DFT results

crystal & symmetry & case & theory & remark & substitution energy E_sub [eV] \\
\hline
HfCrSi & Pnma & Y_{Hf} defect, 1 in 8 & DFT-PBEsol & - & 0.97 \\
Ba2IrAgN & P4/mmm & P_{N} defect, 1 in 6 & MACE-MPA-0 (machine-learned potential) & - & -0.54 \\
NaYSSe & R3m & I_{Se} defect, 1 in 7 & DFT-HSE06 & doubtful: it includes the strain energy of another functional's geometry & 1.93 \\
Hf2Sn2S7Se & P3m1 & Pb substituting for Sn (next to 6 S), 1 in 6 & rev-vdW-DF2 & - & 1.33 \\
YTaN2 & Pnma & Bi_{Y} defect, 1 in 8 & DFT-PBEsol & - & 6.35 \\
Mo2GaC MAX phase & P63/mmc & Pd_{Ga} defect, 1 in 8 & TM & doubtful: it includes the strain energy of another functional's geometry & 0.58 \\
AlB2-type zirconium diboride & - & Au_{Zr} defect, 1 in 8 & DFT-r2SCAN & - & 6.59 \\
YC3O6H3 & R3m & Br substituting for O (2-fold site), 1 in 12 & LAK & doubtful: it includes the strain energy of another functional's geometry & 5.21 \\
Sn4Ge3Si5 & Pm & Bi_{Sn} defect (next to 2 Si and 2 Sn), 1 in 8 & PBEsol+D3(BJ) & doubtful: it includes the strain energy of another functional's geometry & 0.78 \\
CaB12Sn & Fm-3m & N_{B} defect, 1 in 48 & rev-vdW-DF2 & doubtful: it includes the strain energy of another functional's geometry & 1.53 \\
YAP (yttrium orthoaluminate) & - & Hg_{Al} defect, 1 in 8 & BEEF-vdW & doubtful: it includes the strain energy of another functional's geometry & 10.50 \\
CsLiMgS2 & C2/m & Te_{S} defect (5-fold site), 1 in 12 & PBEsol+D3(BJ) & doubtful: it includes the strain energy of another functional's geometry & 1.82 \\
BaPdP & P213 & S substituting for P, 1 in 16 & DFT-r2SCAN & - & -0.65 \\
Sc2InS4 & I41/amd & O substituting for S, 1 in 16 & DFT-r2SCAN & - & -2.47 \\
NiCuAl2 & Fm-3m & Au substituting for Cu, 1 in 8 & SG4 & - & 0.17 \\
CaMgAg4 & F-43m & Cd substituting for Mg, 1 in 4 & DFT-r2SCAN & - & -0.03 \\
Rb2Ag4S3 & C2/m & Sb_{S} defect (site 3 of 3), 1 in 12 & SG4 & doubtful: it includes the strain energy of another functional's geometry & 1.68 \\
YbAu2 & I4/mmm & Y_{Yb} defect, 1 in 9 & DFT-PBEsol & - & -0.50 \\
La2Au3AgAl4 & C222 & Pb substituting for Al (site 2 of 3), 1 in 12 & DFT-PBEsol & - & 1.08 \\
MgZn2O3 & Pm & Cd_{Zn} defect (site 4 of 4), 1 in 16 & DFT-HSE06 & doubtful: it includes the strain energy of another functional's geometry & 1.24 \\
tetragonal lead titanate & - & Ag_{Ti} defect, 1 in 8 & DFT-HSE06 & doubtful: it includes the strain energy of another functional's geometry & 12.77 \\
CaNi4O8 & R-3m & Co_{Ni} defect (site 1 of 2), 1 in 8 & DFT-PBEsol & - & -1.00 \\
GaAl2BAs4 & Pmm2 & Si_{Ga} defect, 1 in 4 & PET-OMat-S (machine-learned potential) & - & 1.03 \\
CaPt4Ag & F-43m & Cd_{Ag} defect, 1 in 8 & mBEEF & doubtful: it includes the strain energy of another functional's geometry & -0.53 \\
TiRuIrSn & I-4m2 & Bi_{Sn} defect, 1 in 8 & AM05 & doubtful: it includes the strain energy of another functional's geometry & 1.73 \\
BaMgCu2 & R-3m & Ga_{Mg} defect, 1 in 8 & PET-OMAD-S (machine-learned potential) & - & -0.68 \\
Ti3MoRuCo & P4mm & Fe_{Mo} defect, 1 in 4 & DFT-PBEsol & - & -0.75 \\
CdHg3ZnSe5 & Imm2 & Cl_{Se} defect (site 4 of 5), 1 in 15 & r2SCAN+SOC & doubtful: it includes the strain energy of another functional's geometry & 0.00 \\
Ba2LaNbO6 & C2/m & S substituting for O (5-fold site), 1 in 24 & r2SCAN+D3(BJ)-ATM & doubtful: it includes the strain energy of another functional's geometry & 2.91 \\
beta-arsenic telluride & - & Cd_{As} defect, 1 in 14 & r2SCAN+D3(BJ) & - & -0.69 \\
Ba2Au4AgSi3 & C222 & Ge_{Si} defect (5-fold site), 1 in 9 & DFT-PBEsol & - & -0.09 \\
ZrTaSn2S8 & P2/m & In_{Sn} defect (site 2 of 2), 1 in 4 & HSE06+D3(BJ) & - & 0.23 \\